| crystal | space group | method | volume [Å³/atom] |
|---|---|---|---|
| Au3Ta | P4/mmm, No. 123 | LDA | 16.7 |